formula; space group; case; functional; remark; substitution energy [eV]
monoclinic tungsten trioxide; P2_1/c; point defect Se(W) (site 2 of 2), 1 of 8 replaced; r2SCAN+rVV10; -; 8.85
ferroelectric orthorhombic zirconia; -; point defect Pt(Zr), 1 of 16 replaced; MS-B86bl; doubtful: it includes the strain energy of another functional's geometry; 9.70
rhombohedral MgHg2Zn2Te5; R3m; point defect Sb(Hg) (site 1 of 2), 1 of 8 replaced; LDA; doubtful: it includes the strain energy of another functional's geometry; 1.85
NaZnSO4F; C2/c; Se substituting for O (site 2 of 2), 1 in 16; SevenNet-l3i5 (machine-learned potential); -; 3.04
Ta7Mo; P-1; Hf substituting for Ta (next to 4 Mo and 4 Ta), 1 in 28; vdW-DF3-opt2; doubtful: it includes the strain energy of another functional's geometry; 0.27
2H-barium nickelate; -; point defect As(Ni), 1 of 6 replaced; SCAN+rVV10; doubtful: it includes the strain energy of another functional's geometry; -1.03
tetragonal Pd6CuIn; P4/mmm; point defect Zn(Pd) (next to 2 Cu, 2 In and 8 Pd), 1 of 24 replaced; PET-MAD-S 1.6 (machine-learned potential); -; -0.93
rutile germanium dioxide; -; point defect Pb(Ge), 1 of 8 replaced; HSE; -; 4.14
cubic W3Ni2N; P4_132; point defect C(N), 1 of 4 replaced; SCAN+rVV10; doubtful: it includes the strain energy of another functional's geometry; 1.01
Ge2As2Te5; P-3m1; Cd substituting for Ge, 1 in 8; rev-vdW-DF2; -; -0.38
cryolite-type sodium hexafluorovanadate(III); -; point defect Mg(V), 1 of 4 replaced; r2SCAN+D3(BJ); -; -0.64
monoclinic Pb2As3O6Br; P2_1/m; point defect Cl(Br), 1 of 4 replaced; r²SCAN; -; -0.19
In7P2As4Sb; Cm; Ga substituting for In (site 7 of 7), 1 in 21; PET-OMAD-S (machine-learned potential); -; -0.14
γ-Nb4N3; I4/mmm; point defect Na(Nb) (5-fold site), 1 of 20 replaced; r2SCAN+rVV10; -; 1.38
orthorhombic chromium antimony trisulfide; Pnma; point defect P(S) (next to 2 Cr and 1 Sb), 1 of 24 replaced; r²SCAN; -; 1.96
cubic cadmium sulfide; F-43m; point defect As(S), 1 of 16 replaced; GGA-PBEsol; -; 2.37
monoclinic Cd4Hg3Te7; C2; point defect Zn(Cd) (site 3 of 4), 1 of 8 replaced; vdW-DF3-opt1; doubtful: it includes the strain energy of another functional's geometry; -0.01
monoclinic Sc4NS; C2/m; point defect C(S), 1 of 6 replaced; r2SCAN+SOC; doubtful: it includes the strain energy of another functional's geometry; 2.20
tetragonal Ti2Ni2Al; P4/mbm; point defect Co(Ni), 1 of 12 replaced; GGA-PBEsol; -; 0.12
tetragonal YbZn11; I4_1/amd; point defect Ga(Zn) (site 1 of 3), 1 of 22 replaced; HSE; -; 0.19
orthorhombic Sc2PdCuAl4; Amm2; point defect Ti(Sc) (next to 10 Al and 3 Cu), 1 of 8 replaced; PET-OMat-S (machine-learned potential); -; 0.70
Cu3Al; Pmmn; Mg substituting for Al, 1 in 8; GGA-PBEsol; -; 0.65
NpAl2; Fd-3m; Ta substituting for Np, 1 in 8; GGA-PBEsol; -; 0.07
TiAl3-type Pd3In; -; point defect Ti(Pd) (site 2 of 2), 1 of 24 replaced; BEEF-vdW; doubtful: it includes the strain energy of another functional's geometry; -0.37
monoclinic Ti3WGe4Si4; P2; point defect Hf(Ti) (next to 6 Ge, 4 Si, 2 Ti and 2 W), 1 of 6 replaced; PET-OMat-S (machine-learned potential); -; 0.24
triclinic Ca2NiTe4O10Cl2; P-1; point defect Sb(Te) (4-fold site), 1 of 8 replaced; GGA-PBEsol; doubtful: the cell isn't fully relaxed; -0.37
tetragonal platinum(II) sulfide; -; point defect Nb(Pt), 1 of 16 replaced; LAK; doubtful: it includes the strain energy of another functional's geometry; 1.15
trigonal Cd4SSe3; P3m1; point defect Ga(Cd) (site 3 of 8), 1 of 24 replaced; vdW-DF-cx; doubtful: it includes the strain energy of another functional's geometry; 0.66
cubic NbNi2Sn; Fm-3m; point defect Ga(Sn), 1 of 8 replaced; LDA; doubtful: it includes the strain energy of another functional's geometry; -0.74
orthorhombic SrV3O7; Pmmn; point defect Nb(V) (9-fold site), 1 of 12 replaced; vdW-DF; doubtful: it includes the strain energy of another functional's geometry; 0.21
rock-salt niobium carbide; -; point defect Sb(Nb), 1 of 16 replaced; optB88-vdW; doubtful: it includes the strain energy of another functional's geometry; 5.74
trigonal Rb3KNa2Bi2; P3m1; point defect Se(Bi) (site 1 of 2), 1 of 8 replaced; GGA-PBEsol; -; -1.04